Calculations on a neutral Sc vacancy in ScNiAlO4 (Imma) (28-atom cell) with N12 (remark: not the ground state) yield a net magnetic moment of the simulation cell (spin only) of 5 Bohr magnetons and a maximum site-projected spin moment of 0.929 Bohr magnetons.
Calculations on a cubic TiAuAl(110) slab (F-43m, #216) (t_film = 6.4 Å) with PBEsol+DMFT yield a maximum long-time d-shell magnetic moment in the paramagnetic phase of 0.508 Bohr magnetons, a maximum instantaneous local moment of a d shell of 1.753 Bohr magnetons and a quasiparticle mass renormalization of 1.367.